{"formula": "rock-salt HfC(110) surface", "case": "slab thickness = 6.5 Å", "xc": "DFT-LDA", "γ_surf [J/m²]": 3.99, "lab value": "HfC (phase not stated): mean surface energy 1.825 J/m² (1773 K, multiphase equilibrium)"}
{"formula": "PbSnS2(100) surface", "sg": "C2/m", "case": "slab thickness = 14.4 Å", "xc": "GGA-PBEsol", "γ_surf [J/m²]": 0.45}
{"formula": "CoCu", "sg": "C2/m", "case": "(100) surface, 8.2 Å film", "xc": "GGA-PBE", "γ_surf [J/m²]": 1.65}
{"formula": "β-Co(001) surface", "case": "slab thickness = 19.0 Å", "xc": "RPBE", "remark": "doubtful: it includes the strain energy of another functional's geometry", "γ_surf [J/m²]": 2.18, "lab value": "Co (Fm-3m): mean surface energy 2.282 J/m² (high temperature, near melting point)"}
{"formula": "TiNbSi2", "sg": "Cmmm", "case": "(010) surface, 6.7 Å film", "xc": "PET-OMAD-S (machine-learned potential)", "γ_surf [J/m²]": 1.25}
{"formula": "Mg5ZnO6", "sg": "Cmmm", "case": "(010) surface, 19.0 Å film", "xc": "GGA-PBEsol", "γ_surf [J/m²]": 0.99}
{"formula": "NaMnP(100) surface", "sg": "P4/nmm", "case": "slab thickness = 7.4 Å", "xc": "SevenNet-0 (machine-learned potential)", "γ_surf [J/m²]": 0.83}
{"formula": "SrCdSnH2(11-20) surface", "sg": "P3m1", "case": "slab thickness = 11.9 Å", "xc": "PET-OMat-S (machine-learned potential)", "γ_surf [J/m²]": 0.39}
{"formula": "Ni2SSe", "sg": "P-6m2", "case": "(11-20) surface, 5.4 Å film", "xc": "PET-OMat-S (machine-learned potential)", "γ_surf [J/m²]": 0.40}
{"formula": "ordered Ta0.5Nb0.5P(010) surface", "sg": "Imm2", "case": "slab thickness = 10.0 Å", "xc": "PET-MAD-S 1.6 (machine-learned potential)", "γ_surf [J/m²]": 2.78}
{"formula": "ordered PtGe0.5Si0.5(100) surface", "sg": "Pmn2_1", "case": "slab thickness = 5.4 Å", "xc": "PET-OMat-S (machine-learned potential)", "γ_surf [J/m²]": 1.18}
{"formula": "IrGa3(100) surface", "sg": "P4_2/mnm", "case": "slab thickness = 16.2 Å", "xc": "RPBE", "remark": "doubtful: it includes the strain energy of another functional's geometry", "γ_surf [J/m²]": 1.19}
{"formula": "ordered Sn0.5Si0.5O2(100) surface", "sg": "P-42_1m", "case": "slab thickness = 6.8 Å", "xc": "SevenNet-0 (machine-learned potential)", "γ_surf [J/m²]": 0.75}
{"formula": "PdAu(10-10) surface", "sg": "R-3m", "case": "slab thickness = 6.5 Å", "xc": "EAM (force field)", "γ_surf [J/m²]": 1.38}
{"formula": "Mn3Ir", "sg": "P63/mmc", "case": "(0001) surface, 8.0 Å film", "xc": "PET-OMAD-S (machine-learned potential)", "γ_surf [J/m²]": 2.79}
{"formula": "TiMoNH(11-20) surface", "sg": "R3m", "case": "slab thickness = 8.9 Å", "xc": "GGA-PBE", "γ_surf [J/m²]": 2.29}